compound & system & method & remark & saddle-point energy with respect to the gaseous reactant [eV] \\
\hline
the reaction Ru(EtCp)(dmpd)* → Ru(dmpd)* + (EtCp)* on Ru(0001) precovered with 10.1 H per nm² & 1.59 nm² cell, dmpd: 2,4-dimethylpentadienyl & optB88-vdW//rev-vdW-DF2 & the same calculation in rev-vdW-DF2 missed its lab check on clean surfaces' barriers; the layer rearranges into a higher form than its reference, and a lower one may exist; the search may have missed a lower arrangement of the layer; any barrier to entering the layer is left out; DFT didn't follow the whole path; the saddle is mainly another motion than the bond's breaking & 0.28 \\
reaction Rh(acac)(cod)* → Rh(cod)* + acac* on Rh(111) precovered with 5.1 H per nm² & 1.57 nm² cell, acac: acetylacetonate, cod: 1,5-cyclooctadiene & RPBE//rev-vdW-DF2 & DFT didn't follow the whole path; an earlier saddle may be higher & 0.89 \\
decomposition of surface-bound C$_{2}$H$_{2}$ to surface-bound CHC and H on Mo(110) with 10.7 coadsorbed O atoms per nm² & 1.12 nm² of surface per periodic cell & RPBE//rev-vdW-DF2 & the layer has a lower arrangement that the search missed; the layer rearranges into a higher form than its reference, and a lower one may exist; any barrier to entering the layer is left out & -1.02 \\
Zn(C$_{2}$H$_{5}$)Cl(ads) → Zn(C$_{2}$H$_{5}$)(ads) + Cl(ads) on the Ir(111) surface & - & r2SCAN+rVV10//rev-vdW-DF2 & the same calculation in rev-vdW-DF2 missed its lab check & -1.88 \\
reaction Mo(N(CH3)2)4* → Mo(CH3NCH2)(N(CH3)2)3* + H* on Si-terminated tetragonal MoSi2(112) precovered with 15.7 Si per nm² & 1.65 nm² of surface per periodic cell & RPBE//rev-vdW-DF2 & the barrier may be too high, as the path starts above the reactants' lowest state; the layer rearranges into a lower form than its reference; the search may have missed a lower arrangement of the layer; the layer is metastable & 0.90 \\